Simulation summary

| crystal | system | method | remark | result |
|---|---|---|---|---|
| α-cristobalite SiO2(101) with 4.9 single silanols per nm² | reaction O-Fe(C5H5)* + HCOOH → O-Fe(O2CH)* + CpH (co-reactant's ligand exchange; following O-H* + FeCp2 → O-Fe(C5H5)* + CpH; the grafted Fe is bonded to one O and one OH of the surface), 1.63 nm² cell | RPBE//r²SCAN+rVV10 | not checked against measurements | E$_{ads}$ of the unreacted molecule (negative = bound) -0.08 eV; reaction energy after desorption of the gaseous product, relative to the separated reactants -0.30 eV; reaction energy from separated reactants to adsorbed products, before desorption -0.15 eV; energy of desorption of the gaseous product -0.15 eV |
| (0001) face of β-Si$_{3}$N$_{4}$ bearing 6.0 NH$_{2}$ and 6.0 NH per 100 Å² | reaction N-H* + TiCp(NMe2)3 → N-Ti(C5H5)(NMe2)2* + HNMe2 (first ligand exchange), 1.50 nm² supercell | rev-vdW-DF2//r²SCAN+rVV10 | not checked against measurements | binding energy of the reactant to the surface (negative if bound) -0.70 eV; ΔE from infinitely separated reactants to infinitely separated products 0.18 eV; net energy change from isolated reactants to isolated products at the most favorable site examined -0.19 eV; reaction energy from isolated reactants to adsorbed products (before desorption) 0.79 eV |
| Br/Ge(100)-(2×1) with Br-Ge-Ge-Br dimers | etch step (*Ge)2(*GeBr)GeBr + HCl(g) → (*Ge)2GeBrCl + *GeHBr (HCl breaking the Ge-Ge dimer bond), 1.28 nm² surface cell | HSE06-D3(BJ)//r²SCAN+rVV10 | not checked against measurements | adsorption energy ΔE$_{ads}$ of the unreacted species (more negative = more strongly bound) -0.20 eV; product energy relative to the separated reactants 0.50 eV |
| Si(100)-(2×1), with one Cl on each dimer atom | etch step (*Si)SiCl3 + H2O(g) → *SiH + SiCl3(OH)(g) (H2O breaking the last Si-Si back bond; once the site has reacted with 2 Cl2), 1.18 nm² cell | RPBE//r²SCAN+rVV10 | not checked against measurements; includes the strain of a crowded layer | adsorption energy ΔE$_{ads}$ of the unreacted species (more negative = more strongly bound) 0.49 eV |